Q: What does rev-vdW-DF2//r2SCAN+rVV10 give for the reaction SiH2(NEt2)2 → SiH2(NEt2)* + NEt2* (SiH2(NEt2)2 = bis(diethylamino)silane) at a full inhibitor layer of butanethiol (bound by BuSH → C4H9S* + ½ H2; 6.1 per nm²) on clean tungsten (110) surface (supercell area of 1.48 nm²) (remark: not checked against measurements; from a constrained structure, not a true saddle; the inhibitors move aside, over an unknown barrier)?
A: The ETS relative to the separated reactants is 8.73 eV, the activation barrier from the adsorbed state is 9.14 eV and the change in transition-state energy on inhibition, inhibited minus uninhibited, most favourable site on each surface is 11.86 eV.

Q: What does optB88-vdW//r2SCAN+rVV10 give for the reaction [C4H9S]* + Si2Cl6 → Cl* + [C4H9S]Si(SiCl3)Cl2 at a full inhibitor layer of butanethiol (bound by BuSH → C4H9S* + ½ H2; 5.6 per nm²) on bare TiN(100) (1.78 nm² cell) (remark: not checked against measurements; the reference layer relaxed to a lower form; the top may be a constrained point on the way into the layer)?
A: The ETS relative to the separated reactants is 2.90 eV.

Task: estimate the rev-vdW-DF2//r2SCAN+rVV10 result for the reaction Ru(tmm)(CO)3 → Ru(tmm)(CO)2* + CO (Ru(tmm)(CO)3 = tricarbonyl(trimethylenemethane)ruthenium) at a full inhibitor layer of (dimethylamino)trimethylsilane (bound by SiMe3(NMe2) → SiC3H9* + C2H6N*; 0.7 per nm²) on amorphous SiO2 dried to 1.4 free OH per nm², with strained Si atoms exposed (supercell area of 1.45 nm²) (remark: not checked against measurements; one patch of a glass that a learned potential made; the slab has a lower form).
Answer: ETS relative to the separated reactants 0.98 eV, activation barrier from the adsorbed state 1.56 eV, change in transition-state energy on inhibition, inhibited minus uninhibited, most favourable site on each surface -0.31 eV, adsorbed-product state energy with respect to the isolated reactants 0.77 eV and reaction energy to the fully separated products, referenced to the separated reactants 0.94 eV

Task: estimate the optB88-vdW//r2SCAN+rVV10 result for the reaction HfCp(NMe2)3 → Hf(C5H5)(NMe2)2* + NMe2* (HfCp(NMe2)3 = (cyclopentadienyl)tris(dimethylamido)hafnium) at a full inhibitor layer of (dimethylamino)dimethyl(octyl)silane (bound by SiMe2(nOct)(NMe2) → SiC12H28N* + ½ H2; 1.9 per nm²), less one molecule per cell, on clean ruthenium (0001) surface (supercell area of 1.57 nm²) (remark: not checked against measurements; the inhibitors move aside, over an unknown barrier; the reference layer relaxed to a lower form).
Answer: ETS relative to the separated reactants 0.59 eV, activation barrier from the adsorbed state 1.96 eV, change in transition-state energy on inhibition, inhibited minus uninhibited, most favourable site on each surface 2.30 eV and adsorbed-product state energy with respect to the isolated reactants 0.06 eV

Task: estimate the RPBE//r2SCAN+rVV10 result for the reaction Ru(tmm)(CO)3 → Ru(tmm)(CO)2* + CO* (Ru(tmm)(CO)3 = tricarbonyl(trimethylenemethane)ruthenium) on clean copper (100) surface (supercell area of 1.01 nm²) (remark: r2SCAN+rVV10 missed its lab check on barriers; a higher saddle may lie on the way).
Answer: ETS relative to the separated reactants 1.54 eV

Task: estimate the rev-vdW-DF2//r2SCAN+rVV10 result for the reaction [C6H5N]H* + Hf(NMe2)4 → [C6H5N]Hf(NMe2)3* + HNMe2 (Hf(NMe2)4 = tetrakis(dimethylamido)hafnium) at a full inhibitor layer of aniline (bound by aniline + OH* → C6H6N* + H2O; 4.6 per nm²), less one molecule per cell, on hydroxylated (-111) surface of monoclinic HfO2 with terminal and bridging OH coverages of 2.3 and 2.3 nm⁻², respectively (supercell area of 1.31 nm²) (remark: not checked against measurements; from a constrained structure, not a true saddle).
Answer: ETS relative to the separated reactants 3.60 eV and activation barrier from the adsorbed state 4.21 eV

Q: What does rev-vdW-DF2//r2SCAN+rVV10 give for the reaction [C6H12BO2]* + MoO2Cl2 → Cl* + [C6H12BO2]MoO2Cl* at a full inhibitor layer of pinacolborane (bound by HBpin → BC6H12O2* + ½ H2; 2.6 per nm²) on bare Mo(110) (1.54 nm² cell) (remark: not checked against measurements; the top may be a constrained point on the way into the layer)?
A: The ETS relative to the separated reactants is 0.46 eV.

Task: estimate the ωB97M-V//r2SCAN+rVV10 result for the reaction Ru(tmm)(CO)3 → RuC7H6O3* (in which the surface's O-H bond parts; Ru(tmm)(CO)3 = tricarbonyl(trimethylenemethane)ruthenium) at a full inhibitor layer of butanethiol (bound by BuSH + OH* → C4H9S* + H2O; 5.8 per nm²) on hydroxylated (0001) face of hexagonal La2O3 at an areal OH density of 10.0 nm⁻² (supercell area of 1.20 nm²) (remark: not checked against measurements; from a constrained structure, not a true saddle; the slab has a lower form; the surface has many forms, and lower ones may exist).
Answer: ETS relative to the separated reactants 5.32 eV, activation barrier from the adsorbed state 5.74 eV and change in transition-state energy on inhibition, inhibited minus uninhibited, most favourable site on each surface 5.33 eV